Relaxed structures from a DFT study of the reaction RuOF4* → RuOF3* + F* on Ru(0001) precovered with 4.9 C2H5 per nm²

They can include metastable forms and reference structures, such as a clean host or a free molecule. Learned potentials proposed many of the starting structures, and made any amorphous part.

A slab (C10H25Ru64), relaxed in rev-vdW-DF2 with the first 32 atoms held:
99
Lattice="10.8425 0 0 -5.4212 9.3898 0 0 0 25" pbc="T T F"
Ru 0 1.565 6
Ru 2.711 1.565 6
Ru 5.421 1.565 6
Ru 8.132 1.565 6
Ru -1.355 3.912 6
Ru 1.355 3.912 6
Ru 4.066 3.912 6
Ru 6.777 3.912 6
Ru -2.711 6.26 6
Ru 0 6.26 6
Ru 2.711 6.26 6
Ru 5.421 6.26 6
Ru -4.066 8.607 6
Ru -1.355 8.607 6
Ru 1.355 8.607 6
Ru 4.066 8.607 6
Ru 1.355 0.783 8.138
Ru 4.066 0.783 8.138
Ru 6.777 0.783 8.138
Ru 9.487 0.783 8.138
Ru 0 3.13 8.138
Ru 2.711 3.13 8.138
Ru 5.421 3.13 8.138
Ru 8.132 3.13 8.138
Ru -1.355 5.477 8.138
Ru 1.355 5.477 8.138
Ru 4.066 5.477 8.138
Ru 6.777 5.477 8.138
Ru -2.711 7.825 8.138
Ru 0 7.825 8.138
Ru 2.711 7.825 8.138
Ru 5.421 7.825 8.138
Ru 0.019 1.562 10.241
Ru -1.333 3.895 10.247
Ru 5.425 6.251 10.24
Ru 2.714 1.561 10.298
Ru 5.41 1.571 10.286
Ru 8.149 1.564 10.262
Ru 1.349 3.896 10.261
Ru 4.084 3.912 10.272
Ru 6.764 3.901 10.28
Ru -2.709 6.256 10.276
Ru -0.006 6.263 10.263
Ru 2.726 6.255 10.264
Ru -4.071 8.61 10.279
Ru -1.341 8.598 10.266
Ru 1.343 8.587 10.257
Ru 4.082 8.605 10.257
Ru 1.309 0.778 12.326
Ru 6.797 0.794 12.289
Ru 2.696 3.13 12.335
Ru 8.157 3.146 12.322
Ru -1.357 5.461 12.32
Ru 1.369 5.494 12.305
Ru 6.737 5.487 12.31
Ru -2.757 7.821 12.332
Ru 5.434 7.798 12.316
Ru 2.73 7.853 12.314
Ru 4.039 0.735 12.367
Ru 9.457 0.714 12.363
Ru -0.039 3.127 12.381
Ru 5.461 3.133 12.414
Ru 3.999 5.458 12.381
Ru -0.069 7.866 12.38
C -1.147 3.883 14.083
C 2.768 4.965 14.1
H 1.641 5.301 14.14
C 2.936 9.357 14.081
H 8.666 3.394 14.236
H -1.427 5.01 14.187
H 2.577 8.246 14.154
H 4.358 0.457 14.269
H 7.378 0.514 14.264
H 2.665 3.844 14.303
C -0.746 8.728 14.255
H -2.763 7.796 14.526
C 5.623 3.353 14.576
H 5.966 4.398 14.709
H 0.196 8.789 14.827
H 4.56 3.331 14.855
C -1.802 7.983 15.072
H 4.684 8.923 15.304
C 9.181 0.126 15.37
H 7.453 2.409 15.376
H 0.108 2.632 15.391
C -0.378 3.617 15.394
C 3.284 5.601 15.406
H 3.147 6.689 15.374
H -1.43 6.999 15.391
H 9.467 1.172 15.528
H 0.411 4.371 15.521
H 5.983 1.435 15.573
C 6.371 2.464 15.563
H 4.35 5.402 15.563
H -2.103 8.558 15.968
H -1.044 3.68 16.273
H 2.734 5.212 16.283
H 3.189 9.184 16.256
H 6.248 2.859 16.59
